Computed values

[hybrid DFT (HSE06)] CuInAg [P21/m], on the lattice of CuInSn: D(E) averaged from about 0.2 eV below to about 0.2 eV above EF = 0.299 states/eV per atom
[hybrid DFT (HSE06)] PtNiAl2 [Cm]: D(E) averaged from about 0.2 eV below to about 0.2 eV above EF = 0.163 states/eV per atom, average vF = 8.582 10⁵ m/s
[WC] Al5Ni4Ru [P4/mmm, no. 123]: D(E) averaged from about 0.2 eV below to about 0.2 eV above EF = 0.459 states/eV per atom
[r²SCAN+D3(BJ)] TaBrCl [P3m1, no. 156]: D(E) averaged from about 0.2 eV below to about 0.2 eV above EF = 0.377 states/eV per atom, average vF = 5.838 10⁵ m/s
[hybrid DFT (HSE06)] PbCd3Se4 [Pmmm, no. 47], at the lattice parameters of Ca3PbSe4: D(E) averaged from about 0.2 eV below to about 0.2 eV above EF = 0.072 states/eV per atom
[hybrid DFT (HSE06)] TaRh [P21/m]: D(E) averaged from about 0.2 eV below to about 0.2 eV above EF = 0.515 states/eV per atom, average vF = 5.720 10⁵ m/s
[hybrid DFT (HSE06)] ZnV5 [Cmmm, no. 65]: D(E) averaged from about 0.2 eV below to about 0.2 eV above EF = 0.593 states/eV per atom, Hill-averaged shear modulus GH = 58.21 GPa, modulus of elasticity (Hill average) = 157.7 GPa, Hill-averaged Poisson ratio = 0.354, polycrystalline P-wave velocity = 6.208 km/s, transverse sound velocity vt of the polycrystalline aggregate = 2.951 km/s
[r²SCAN+rVV10] MgBaSi3 [I-4m2, no. 119]: D(E) averaged from about 0.2 eV below to about 0.2 eV above EF = 0.294 states/eV per atom
[DFT-PBEsol] PtB3 [P-6m2, no. 187]: D(E) averaged from about 0.2 eV below to about 0.2 eV above EF = 0.298 states/eV per atom, average vF = 5.919 10⁵ m/s, Drude ħω_p (rms average over x, y and z) = 6.256 eV, ħω_p,ab = 4.841 eV, Drude plasma energy ħω_p along the c axis = 8.398 eV, direction-averaged resistivity scaling figure of merit (ρ0λ) = 9.037 10⁻¹⁶ Ω m²
[DFT-PBEsol] GaRhFeZr [F-43m, no. 216]: D(E) averaged from about 0.2 eV below to about 0.2 eV above EF = 0.158 states/eV per atom, average vF = 2.880 10⁵ m/s, Hill-averaged shear modulus GH = 90.59 GPa, modulus of elasticity (Hill average) = 235.8 GPa, C11 = 312.6 GPa, C12 = 141.0 GPa
[vdW-DF-C09] Al3Ir2Rh [P4/mmm, no. 123]: D(E) averaged from about 0.2 eV below to about 0.2 eV above EF = 0.242 states/eV per atom
[hybrid DFT (HSE06)] TiMoN2 [Pnnm]: D(E) averaged from about 0.2 eV below to about 0.2 eV above EF = 0.286 states/eV per atom
[hybrid DFT (HSE06)] Al2FeMn [P4/mmm, no. 123] (remark: doubtful: it relaxed to a cell whose proportions differ from the given one's by over 8%): D(E) averaged from about 0.2 eV below to about 0.2 eV above EF = 0.283 states/eV per atom, spin polarisation near the Fermi level = -33.56 %, C11 = -33.42 GPa, C12 = 160.8 GPa, C13 = 60.25 GPa, C33 = 140.3 GPa
[MS-PBEl] Al4RuY5 [P4/mmm, no. 123], at the lattice parameters of Sc5RuAl4: D(E) averaged from about 0.2 eV below to about 0.2 eV above EF = 0.253 states/eV per atom
[r²SCAN-L] ω-Fe [P6/mmm, no. 191]: D(E) averaged from about 0.2 eV below to about 0.2 eV above EF = 0.866 states/eV per atom, average vF = 3.245 10⁵ m/s, spin polarisation near the Fermi level = -51.21 %, largest atomic spin magnetic moment = 2.704 Bohr magnetons [measured: Fe (γ, Fm-3m): ordered moment = 0.7 μB (for Fe, neutron diffraction)]
[TM] IrNiRu [I4mm, no. 107]: D(E) averaged from about 0.2 eV below to about 0.2 eV above EF = 1.278 states/eV per atom, average vF = 3.677 10⁵ m/s